compound & space group & expt. & functional & remark & result \\
\hline
rhombohedral Bi$_{2}$Te$_{2}$S(0001) with a cubic MgO(100) overlayer & - & - & r2SCAN+rVV10 & - & W$_{sep}$ 0.315 J m⁻²; d$_{min}$ (film–substrate) 3.39 angstrom; interface dipole -0.0418 eV \\
DyTcB$_{2}$ & Pnma, no. 62 & - & r2SCAN meta-GGA & - & V/N 12.6 Å³/atom \\
Sr$_{2}$BeSi$_{2}$O$_{7}$ & P4$_{2}$/mnm, no. 136 & - & PBE0 & - & bandgap calculated with the PBE0 hybrid functional 7.43 eV \\
hexagonal K$_{3}$Sb(0001) with an orthorhombic NiSb$_{2}$(010) overlayer & - & - & r2SCAN+rVV10 & - & d$_{min}$ (film–substrate) 3.04 angstrom; interface dipole 3.29 eV \\
Mg$_{2}$Zn$_{2}$InNS$_{4}$ & Pca2$_{1}$, no. 29 & - & r2SCAN meta-GGA & - & ρ 3.67 g cm⁻³; crystal binding energy relative to isolated atoms 3.56 eV/atom \\
tetragonal LiOH(001)/orthorhombic ScAlN$_{2}$(010) [wurtzite (10-10)] interface & - & - & r2SCAN+rVV10 with HSE06 band edges & - & valence band lineup (LiOH measured from ScAlN$_{2}$) -1.80 eV; conduction band lineup (LiOH measured from ScAlN$_{2}$) 0.176 eV \\
CdIn$_{3}$GeN$_{5}$ & P2$_{1}$, no. 4 & - & r2SCAN meta-GGA & - & formation energy per atom -0.10 eV/atom \\
tetragonal MgF$_{2}$(101)/InSe(0001) [P6$_{3}$/mmc] interface & - & - & r2SCAN+rVV10 with HSE06 band edges & - & valence band lineup (MgF$_{2}$ measured from InSe) -4.64 eV; conduction band lineup (MgF$_{2}$ measured from InSe) 3.87 eV \\
cubic InSb(110)/cubic Ge(110) interface & - & the interface of Ge with InSb: valence band offset 0 eV (in size, (110) face, amorphous Ge on InSb(110), photoemission) & r2SCAN+rVV10 with HSE06 band edges & - & valence band lineup (InSb measured from Ge) -0.398 eV \\
tetragonal CaWO$_{4}$(001) with a tetragonal ZrO$_{2}$(100) overlayer, lattice match 2 & - & - & r2SCAN+rVV10 & - & W$_{sep}$ 0.790 J m⁻²; d$_{min}$ (film–substrate) 2.27 angstrom; interface dipole -0.205 eV \\
trigonal La$_{2}$O$_{3}$(0001)/orthorhombic Ta$_{3}$N$_{5}$(001) interface & - & - & r2SCAN+rVV10 with HSE06 band edges & - & valence band lineup (La$_{2}$O$_{3}$ measured from Ta$_{3}$N$_{5}$) -1.12 eV; conduction band lineup (La$_{2}$O$_{3}$ measured from Ta$_{3}$N$_{5}$) 1.92 eV \\
cubic ZnTe(110) covered by cubic Cr(110) & - & - & r2SCAN+rVV10 with HSE06 band edges & this method failed a lab check: a barrier's change between two metals on one substrate & electron Schottky barrier 0.765 eV; hole Schottky barrier 1.27 eV \\